First-principles data

tetragonal La8AgAuAl2 (I4/mmm); BLYP (remark: doubtful: it includes the strain energy of another functional's geometry); E_f: -0.27 eV per atom
CoAl (P213); HSE06; E_f: -0.24 eV per atom [experimental value: CoAl (ξ): formation enthalpy = -110 kJ/mol]
LaPt3P (P4mm); HSE06; E_f: -1.20 eV per atom
tetragonal SrCuZn (P4/nmm); HSE06 (remark: doubtful: it includes the strain energy of another functional's geometry); E_f: -0.10 eV per atom
orthorhombic YGaTe2 (Amm2); r2SCAN; E_f: -1.13 eV per atom
tetragonal Mg4RhAu (P4/mmm); HSE06; E_f: -0.48 eV per atom
CoAgInSe3 (Cm); HSE06 (remark: not the ground state); E_f: -0.61 eV per atom
tetragonal TaTiW4Mo2 (P-4m2); r2SCAN+D3(BJ); E_f: -0.11 eV per atom
trigonal Ba5V4O15 (P-3m1); r2SCAN+D3(BJ); E_f: -2.98 eV per atom
tetragonal LaRh2Si2C (I4/mmm); MACE-MPA-0 (machine-learned potential); E_f: -0.87 eV per atom
tetragonal VTa2B2 (P4/mbm); SCAN; E_f: -0.75 eV per atom
cubic antiperovskite Ni3CuN; LAK; E_f: 0.02 eV per atom
rhombohedral FrBiBr6 (R-3); r2SCAN+rVV10; E_f: -1.04 eV per atom
Al4As3Bi (P-43m); PBEsol; E_f: -0.25 eV per atom
rhombohedral Zr2GeC (R3m); r2SCAN-L; E_f: -0.84 eV per atom
trigonal GaB2P2Sb (P3m1); r2SCAN; E_f: -0.02 eV per atom
tetragonal Pt2CuGa (I4/mmm); OFR2 (remark: doubtful: it includes the strain energy of another functional's geometry); E_f: -0.49 eV per atom
trigonal ordered W0.5Mo0.5S0.5Se1.5 (P3m1); r2SCAN+rVV10; E_f: -0.76 eV per atom
monoclinic Cd6TeS5 (Cm); rVV10; E_f: -0.53 eV per atom
tetragonal CaCu2SiP (I4mm); HSE06; E_f: -0.56 eV per atom
ScCo2In (Fm-3m); RPA@PBEsol (remark: doubtful: it includes the strain energy of another functional's geometry); E_f: -0.23 eV per atom
trigonal ordered Mg0.5Hg0.5Se0.75Te0.25 (P3m1); PBEsol; E_f: -0.61 eV per atom
In2NbVO8 (P2); PBEsol; E_f: -2.21 eV per atom
rhombohedral Ag3LiS2 (R-3m); LDA (remark: doubtful: it includes the strain energy of another functional's geometry); E_f: -0.26 eV per atom
rhombohedral Au8SeF6 (R-3); LDA (remark: doubtful: it includes the strain energy of another functional's geometry); E_f: -0.47 eV per atom
rhombohedral MgGa2SnO6 (R3); r2SCAN; E_f: -2.18 eV per atom
CdIn4As4Se (R3m); PBEsol; E_f: -0.26 eV per atom
trigonal MgLaZn2Ge2 (P-3m1); HSE06 (remark: doubtful: it includes the strain energy of another functional's geometry); E_f: -0.47 eV per atom
orthorhombic InAl5As6 (C222); LDA; E_f: -0.42 eV per atom
orthorhombic B4P2AsSb (Amm2); PBEsol; E_f: -0.05 eV per atom
tetragonal LuSeF (P4/nmm); PBEsol; E_f: -2.77 eV per atom
tetragonal La2PTe (P4/mmm); PBEsol; E_f: -1.54 eV per atom